Formula; Case; Method; Remark; Transition level above valence band of amorphous Al2O3 (0/-1) [eV]; Transition level above valence band of amorphous Al2O3 (-1/-2) [eV]
interstitial O near the interface of amorphous Al2O3 on amorphous SiO2; 5.6 Å into the amorphous SiO2 from interface 1, bonded to 1 O + 1 Si at charge +1, bonded to 2 Si at charge -2; TASK; "one site in one model; a metastable level in HSE06; not converged with the cell's size; the same calculation in HSE06 missed its lab check"; 3.05; 2.12